Computed values

1. Cu2NiSn [Amm2]: WC average DOS within approximately ±0.2 eV of the Fermi level 0.439 states/eV per atom
2. AlGaIn4Sb6 [Cm]: PET-OMat-S+D3(BJ) (machine-learned potential) average volume per atom 33 Å3/atom
3. ZrS3 [P21/m], +2% biaxial strain in the (001) plane, other dimensions held: r2SCAN+rVV10 calculated energy band gap 1.6 eV; vs measured: unstrained ZrS3 (monoclinic, P21/m): optical gap = 2.17 eV (single crystal, optical transmission)
4. HfZrGe2O8 [I-4]: GGA-PBEsol arithmetic mean of the Voigt and Reuss shear moduli 93.65 GPa, Young's modulus (Voigt–Reuss–Hill average) 247.0 GPa, C11 415.2 GPa, C12 175.7 GPa, C13 138.6 GPa